At the GGA-PBE level, InGaZnO₄ in R3m shows a lattice constant a of 3.354 angstrom, a c-axis lattice parameter of 26.10 angstrom, a ρ of 6.151 g/cm³, a mean NN distance of 2.008 angstrom and a minimum atomic pair distance r_min of 1.936 angstrom. Experimentally, InGaZnO4 (R-3m) has a density of 6.1 g/cm³ (single crystal, epitaxial film, X-ray reflectivity).